DFT results

Formula; Case; Theory; Remark; Result
vacant Ga site near the interface of pseudomorphic Al₀.₂₅Ga₀.₇₅N on GaN(0001); 4.2 Å into Al₀.₂₅Ga₀.₇₅N from interface 1, Ga-face (0001) GaN against Al₀.₂₅Ga₀.₇₅N, site bonded to 4 N; HSE06; one site in one model; "net spin moment (charge state -3) 0.00 μB; shortest distance across the vacancy, N-N (charge state -3) 3.53 Å"
SiO2 on the polar faces of Al0.25Ga0.75N; "N atom (bonded to 1 Al at 1.88 Å and 3 Ga at 1.92 to 1.95 Å; 3.4 Å from the defect's centre; 3.9 Å into the Al0.25Ga0.75N from the interface at the metal face (0001) of Al0.25Ga0.75N) at a Ga dangling bond (backed by three N) with Si in place of the Ga (charge 0; 0.5 Å into the Al0.25Ga0.75N from the interface at the metal face (0001) of Al0.25Ga0.75N) in a stack"; r²SCAN ΔSCF on HSE06 geometries; "atoms' shifts narrowly missed their lab check; one small model of the interface"; core-level N 1s binding-energy shift (relative to the mean line inside the Al0.25Ga0.75N without the defect) -0.09 eV
otherwise clean Si(111)-2×2 with adatoms; reaction F* + H* → HF(g) (recombinative desorption) at an adatom and the nearest rest atom (Si-F and Si-H), 1.54 nm² surface cell; r²SCAN+rVV10; -; "F-H distance at the transition state (a bond that the reaction forms) 1.13 Å; Si-H distance at the transition state (a bond that the reaction breaks) 1.89 Å; Si-F distance at the transition state (a bond that the reaction breaks) 2.12 Å; lower bound on the transition state's imaginary frequency 591 cm-1"
diamond(001)-2×1, otherwise covered with H; reaction H(g) + SiH2Cl* → SiH2* + HCl(g) (abstraction by a radical) at a surface C atom, next to an H-covered C atom, in-plane cell area 1.01 nm²; HSE06-D3(BJ)//r²SCAN+rVV10; not checked against measurements; "adsorption energy before reaction (negative if bound) -0.03 eV; reaction energy (from the separated reactants to the separated products) 0.31 eV; reaction energy (from the separated reactants to the adsorbed products, before desorption) 0.14 eV; desorption energy of the gaseous product 0.17 eV"